Calculated properties

Ta<sub>5</sub>Mo<sub>5</sub>S<sub>2</sub> (Immm); r2SCAN+rVV10; formation enthalpy: -0.27 eV atom⁻¹